Q: What does GGA-PBEsol give for monoclinic Na3Y3Se5S (Cm, no. 8) (external pressure of 2 GPa)?
A: The theoretical smallest direct gap is 2.202 eV.

Q: What does r2SCAN+SOC give for ThCN (C2/m) (+2% biaxial strain in the (100) plane)?
A: The theoretical smallest direct gap is 2.396 eV.

Q: What does GGA-PBE give for ScYAlN3 (P3m1) (on the lattice of ScInAlN3) (remark: doubtful: the gap is so narrow that the bands may be crossed or inverted)?
A: The theoretical smallest direct gap is 1.300 eV.

Q: What does HSE give for monoclinic ordered GeS0.25Te0.75 (Pm, no. 6) (ε_biax = +4.5% in the (010) plane) (remark: doubtful: the cells may differ in a second way, such as a distortion that only some of them made, so their differences needn't come from the stated change)?
A: The theoretical smallest direct gap is 0.715 eV.